DFT-PBEsol run on Ti₂BC, thin film exposing the (100) face, film thickness ~9 Å, plane indexed on the ordered lattice, Mn replacing the outermost Ti atoms finished: ⟨dNN⟩ = 1.963 angstrom, separation of the outermost nuclei along the surface normal = 6.859 angstrom, minimum distance d_min from a substitution site to any atom in the rest of the slab = 1.919 angstrom
DFT (LDA) run on HgNa₄P₂ in R3̄m, no. 166, selenium at the phosphorus position, 1 in every 8 substituted finished: energy of substitution = -0.8 eV
DFT (LDA) run on Si₂CGe in P3m1, no. 156 finished: density of states N(E) averaged over approximately EF ± 0.2 eV = 0.140 states/eV per atom
MACE-MPA-0 (machine-learned potential) run on NiCoSi₄ in P4/nmm, no. 129, indium at the silicon position (next to 4 Co), 1 in every 32 substituted finished: energy of substitution = 1.5 eV
DFT-PBE run on CoNiAs2 in P-3m1, (11-20) surface, 9.0 Å film finished: ⟨dNN⟩ = 2.332 angstrom, slab thickness between the outermost nuclei = 7.411 angstrom, minimum interatomic distance = 2.242 angstrom
PET-OMAD-S+D3(BJ) (machine-learned potential) run on Zn₃Hg₂CdSe₃Te₃ in P31m, no. 157 finished: atomic volume = 27 Å^3/atom
DFT-PBEsol run on (112̄0) Ga₂CO surface in P3m1, no. 156, film 9.9 angstroms in thickness finished: ⟨dNN⟩ = 1.926 angstrom, slab thickness between the outermost nuclei = 8.624 angstrom, minimum interatomic distance = 1.888 angstrom
DFT-PBE run on sulvanite-type TaCu₃S₄ in P4̄3m, no. 215, neutral sulfur-on-copper antisite defect, 32-atom host supercell finished: average nearest-neighbor outward relaxation at the defect site = 0.316 angstrom, largest displacement magnitude among host-lattice atoms = 0.891 angstrom